First-principles data

HSE06 gives a nearest-neighbor Bi_Si–Au_Si pair in elemental silicon (charge +1, spin 3/2, about C3v symmetry, nucleus: Bi with 3 Si at 2.62 Å and 1 Au at 2.75 Å, part of the defect, 2.75 Å from the atom with the most spin) (remark: the ground state is unsure; the isotropic part lacks core polarization) an isotropic ²⁰⁹Bi hyperfine coupling a of 647 MHz and an anisotropic ²⁰⁹Bi hyperfine constant b (A∥ = a + 2b) of 87.0 MHz.